First-principles data

- orthorhombic TlRa2Ca3Cu4O11 [Pmm2]: r2SCAN mean Bader charge on thallium atoms 1.40 e, mean Bader charge on radium atoms 1.60 e, mean Bader charge on calcium atoms 1.58 e, mean Bader charge on copper atoms 1.06 e, mean Bader charge on oxygen atoms -1.24 e
- tetragonal Ca8Bi5S [I-4]: r2SCAN+rVV10 mean Bader charge on calcium atoms 1.38 e, mean Bader charge on bismuth atoms -1.89 e, mean Bader charge on sulfur atoms -1.61 e
- monoclinic AgZnSb [C2/m]: r2SCAN mean Bader charge on silver atoms -0.01 e, mean Bader charge on zinc atoms 0.34 e, mean Bader charge on antimony atoms -0.33 e
- monoclinic ZrNbTe3 [C2/m]: r2SCAN+rVV10 mean Bader charge on zirconium atoms 1.61 e, mean Bader charge on niobium atoms 0.95 e, mean Bader charge on tellurium atoms -0.85 e
- trigonal Cs3Li2PuBr8 [P-3m1]: r2SCAN+U mean Bader charge on cesium atoms 0.87 e, mean Bader charge on lithium atoms 0.90 e, mean Bader charge on plutonium atoms 1.93 e, mean Bader charge on bromine atoms -0.79 e
- monoclinic Au2PuBr6 [C2/c]: r2SCAN+rVV10 mean Bader charge on gold atoms 0.25 e, mean Bader charge on plutonium atoms 2.04 e, mean Bader charge on bromine atoms -0.42 e
- Sc5Zr3N8 [R-3m]: r2SCAN mean Bader charge on scandium atoms 1.81 e, mean Bader charge on zirconium atoms 2.13 e, mean Bader charge on nitrogen atoms -1.93 e
- tetragonal Cu5AgAu4 [P4/mmm]: r2SCAN mean Bader charge on copper atoms 0.31 e, mean Bader charge on silver atoms -0.11 e, mean Bader charge on gold atoms -0.36 e